DFT results

## AgPd2W (space group #123)
MACE-MPA-0 (machine-learned potential) results
lowest Γ-point phonon frequency excluding acoustic modes (imaginary reported as negative): 78.47 1/cm

## ZrPdSn (space group F-43m), +2% biaxial strain in the (111) plane
r2SCAN meta-GGA results
lowest Γ-point phonon frequency excluding acoustic modes (imaginary reported as negative): 163.2 1/cm

## ordered Zn0.4Cd0.6S0.2Se0.8 (space group #44)
r2SCAN meta-GGA results
lowest Γ-point phonon frequency excluding acoustic modes (imaginary reported as negative): 37.47 1/cm

## BiAlPAs (space group P-4m2), on the lattice of TlAlPAs
DFT (PBEsol) results
lowest Γ-point phonon frequency excluding acoustic modes (imaginary reported as negative): -85.47 1/cm

## Ga3NP2 (space group #21)
r2SCAN meta-GGA results
lowest Γ-point phonon frequency excluding acoustic modes (imaginary reported as negative): 105.7 1/cm
mean κ_lat (T = 300 K): 47.32 W m⁻¹ K⁻¹
lattice thermal conductivity (κxx + κyy + κzz)/3 at 300 K with one isotope per element: 48.81 W m⁻¹ K⁻¹

## YScInN3 (space group P2/m)
MACE-MPA-0 (machine-learned potential) results
lowest Γ-point phonon frequency excluding acoustic modes (imaginary reported as negative): 79.36 1/cm

## ordered LuHf0.5Zr0.5NO2 (space group #5)
MACE-MPA-0+D3(BJ) (machine-learned potential) results
lowest Γ-point phonon frequency excluding acoustic modes (imaginary reported as negative): 78.74 1/cm

## Ga2Se6Zn3 (space group #146), +2% [0001] uniaxial strain, lateral dimensions fixed
r2SCAN meta-GGA results
lowest Γ-point phonon frequency excluding acoustic modes (imaginary reported as negative): 56.30 1/cm
mean electronic dielectric constant ε∞: 6.466
orientationally averaged refractive index in the long-wavelength limit: 2.543

## SrCO3 (strontium carbonate) (space group #160), +1% axial strain in the [1-100] direction
r2SCAN meta-GGA results
lowest Γ-point phonon frequency excluding acoustic modes (imaginary reported as negative): 137.8 1/cm
mean electronic dielectric constant ε∞: 2.716
orientationally averaged refractive index in the long-wavelength limit: 1.648
experiment: unstrained SrCO3 (Pnma): refractive index = 1.61 (at 589 nm)

## CuPd2Sn2 (space group #164), constrained to the Pd2AgSn2 lattice
r2SCAN meta-GGA results
lowest Γ-point phonon frequency excluding acoustic modes (imaginary reported as negative): 63.70 1/cm

## Pb3Rh5 (space group #65)
PET-OMat-S (machine-learned potential) results
lowest Γ-point phonon frequency excluding acoustic modes (imaginary reported as negative): 62.24 1/cm

## Al2Ru (space group #139), +1.5% axial strain in the [001] direction
r2SCAN meta-GGA results
lowest Γ-point phonon frequency excluding acoustic modes (imaginary reported as negative): 250.8 1/cm

## NbPd6Sb (space group P4/mmm)
DFT (PBEsol) results
lowest Γ-point phonon frequency excluding acoustic modes (imaginary reported as negative): 78.71 1/cm
300 K lattice-scattering resistivity in the basal plane: 40.07 μΩ·cm
c-axis electron-phonon resistivity at 300 K: 52.94 μΩ·cm
λep: 0.347
electronic mean free path ℓ at 300 K: 4.378 nm

## ordered Mg0.5Cd0.5Se (space group #115)
r2SCAN meta-GGA results
lowest Γ-point phonon frequency excluding acoustic modes (imaginary reported as negative): 40.53 1/cm
mean electronic dielectric constant ε∞: 5.204
orientationally averaged refractive index in the long-wavelength limit: 2.281

## ordered Hg0.75Zn0.25Se (space group #160)
DFT-LDA results
lowest Γ-point phonon frequency excluding acoustic modes (imaginary reported as negative): 19.85 1/cm

## Ni3Si (space group Pm-3m)
DFT (PBEsol) results
lowest Γ-point phonon frequency excluding acoustic modes (imaginary reported as negative): 208.7 1/cm

## Cd2S2SeSn (space group #156), constrained to the Pb2SnS2Se lattice
DFT-LDA results
remark: doubtful: a control may not isolate what it is meant to, or may not be quite as described
lowest Γ-point phonon frequency excluding acoustic modes (imaginary reported as negative): -43.74 1/cm

## Bi2MgNi2Y (space group #164)
r2SCAN meta-GGA results
lowest Γ-point phonon frequency excluding acoustic modes (imaginary reported as negative): 58.38 1/cm

## Cu2Pd (space group #12), at 2 gigapascals
EAM (force field) results
lowest Γ-point phonon frequency excluding acoustic modes (imaginary reported as negative): 106.4 1/cm

## AlCoNiTi (space group #216)
r2SCAN meta-GGA results
lowest Γ-point phonon frequency excluding acoustic modes (imaginary reported as negative): 213.8 1/cm

## S2Se4SiSn2 (space group #156), at 1 gigapascals
HSE06+D3 results
lowest Γ-point phonon frequency excluding acoustic modes (imaginary reported as negative): 17.14 1/cm

## MoNiTi2 (space group #123)
DFT (PBEsol) results
lowest Γ-point phonon frequency excluding acoustic modes (imaginary reported as negative): 114.4 1/cm

## BS3Sc (space group #12)
r2SCAN meta-GGA results
lowest Γ-point phonon frequency excluding acoustic modes (imaginary reported as negative): 124.0 1/cm
mean electronic dielectric constant ε∞: 8.348
orientationally averaged refractive index in the long-wavelength limit: 2.889

## CoNi3Al2 (space group P2/m)
SevenNet-l3i5 (machine-learned potential) results
lowest Γ-point phonon frequency excluding acoustic modes (imaginary reported as negative): 110.3 1/cm

## N3OS2Y6 (space group #12)
DFT (PBEsol) results
lowest Γ-point phonon frequency excluding acoustic modes (imaginary reported as negative): 117.8 1/cm

## GeHf2 (space group #140)
PET-OMAD-S (machine-learned potential) results
lowest Γ-point phonon frequency excluding acoustic modes (imaginary reported as negative): 80.86 1/cm

## Cl4I2Rb2Se (space group #87)
r2SCAN meta-GGA results
lowest Γ-point phonon frequency excluding acoustic modes (imaginary reported as negative): 18.28 1/cm
mean electronic dielectric constant ε∞: 4.051
orientationally averaged refractive index in the long-wavelength limit: 2.013
ne − no: 0.356

## CuHfSc2 (space group #123), +0.5% axial strain in the [001] direction
r2SCAN meta-GGA results
lowest Γ-point phonon frequency excluding acoustic modes (imaginary reported as negative): 102.6 1/cm

## Ir5Pt (space group #65), (001) plane strained biaxially by +2%, remaining dimensions unchanged
PET-MAD-S 1.6 (machine-learned potential) results
lowest Γ-point phonon frequency excluding acoustic modes (imaginary reported as negative): 77.28 1/cm

## tetragonal SrC2 (space group I4/mmm)
DFT (PBEsol) results
lowest Γ-point phonon frequency excluding acoustic modes (imaginary reported as negative): 198.7 1/cm

## AuLi2NaO (space group #123)
MACE-MPA-0 (machine-learned potential) results
lowest Γ-point phonon frequency excluding acoustic modes (imaginary reported as negative): 50.04 1/cm

## At6F3LaSc2 (space group #8)
r2SCAN+D3(BJ) results
lowest Γ-point phonon frequency excluding acoustic modes (imaginary reported as negative): 43.26 1/cm